At the r2SCAN meta-GGA level, AlGa2Pd2 [P-3m1] shows a modulus of rigidity of 52 GPa and an E of 138 GPa.
According to r2SCAN meta-GGA, AgY [Cmcm] has a r.m.s. velocity on the Fermi surface of 3.68 10⁵ m/s, a Drude plasma frequency for E ∥ a of 3.66 eV, a ħω_p,b of 3.41 eV and a plasma energy along the c direction of 3.72 eV.
At the Boltzmann equation in r2SCAN+rVV10 level, CrAlFeCoTb4O12 [P-1] (temperature: 300) (remark: without scattering by spins) shows an average lattice thermal conductivity at 300 K (r2SCAN+rVV10) of 7.9 W m-1 K-1, a r2SCAN BTE phonon thermal conductivity κ_ph in the direction of poorest heat conduction at 300 K of 7.49 W m-1 K-1 and a ratio of κ_L in the most conductive direction to that in the least conductive at 300 K (Boltzmann transport, r²SCAN) of 1.11.
According to ensemble Monte Carlo (on r2SCAN's valleys corrected by HSE06), In8SbP7 [P3m1] (bands: hse06, direction: slowest, kelvin: 300, field: 100, length: 50) has an electron peak velocity v_peak (slowest direction) of 2.41 10⁷ cm/s, an electric field at which the electron drift velocity reaches 90% of its peak, along the slowest direction of 7.2 kV/cm, a field at the electrons' peak velocity, in the slowest direction of 11 kV/cm, an electron drift velocity reduction between E_peak and 2E_peak (slowest direction) of 31 %, a slowest-direction electron drift speed at a field strength of 100 kV/cm of 0.59 10⁷ cm/s and an average energy per electron under a 100 kV/cm field along the slowest transport direction of 0.769 eV.
According to r2SCAN meta-GGA, KCdP3 [P212121] has a ΔH_f of -0.3 eV/atom.
At the r2SCAN meta-GGA level, a (111) slab of SnRuK2H6 [Fm-3m] (remark: may be polar) shows a surface energy per unit area of 0.3 J m⁻².
At the r2SCAN meta-GGA level, PtPdS2 [P42/m] shows a ΔH_f of -0.5 eV/atom.
At the r2SCAN meta-GGA level, a (011) slab of Nd3Li4Ge4 [Immm] shows an E_vac − E_F of 2.7 eV.
According to r2SCAN meta-GGA, the (310) surface of Lu4C3 [I-43d] (remark: may be polar) has a surface energy per unit area of 1.7 J m⁻².
According to r2SCAN+DMFT at 600 K with no U on the anions, VGaO3 [R-3] (double counting: following, bands: r2scan, kelvin: 600, wavelength: 633) has a reflectivity at 633 nm (DMFT) of 15 %, an α_DMFT(λ = 633 nm) of 4.3 per μm, an optical absorption edge of the insulator at α = 5 μm⁻¹ from dynamical mean-field theory of 1.0 eV and a solar-weighted absorptance of a 200 nm layer from dynamical mean-field theory of 59 %.
According to r2SCAN+rVV10, a (201) slab of Cd2Hg2GeS6 [Cc] has a surface energy per unit area of 0.5 J m⁻².
According to r2SCAN+U, TiTa2O6 [P42/mnm] has a density of 7.92 g/cc and an energy above the convex hull of competing phases of 18 meV atom⁻¹.